First-principles data

r2SCAN gives H_i-Sr_Hf in HfZrO4 in Pc (orthorhombic (polar), alternately stacked (001) planes of Hf and Zr, defect charge -3, C1 point symmetry) a bond length r(H–Zr) in the defect centre of 2.009 Å and a net μ_spin of 0 Bohr magnetons.